Computed values

| formula | symmetry | functional | result |
|---|---|---|---|
| Pb3TiO5 | P21/m | r2SCAN meta-GGA | crystallographic density Dx 8.36 g/cm3; energy relative to the most stable decomposition products 10 meV/atom; atomization energy per atom 5.00 eV atom⁻¹ |
| triclinic Pd₄Ge | P1̄, triclinic | r2SCAN meta-GGA | crystallographic density Dx 11.08 g/cm3; energy relative to the most stable decomposition products 25 meV/atom; atomization energy per atom 4.39 eV atom⁻¹; density of states at the Fermi level 0.47 per eV per atom |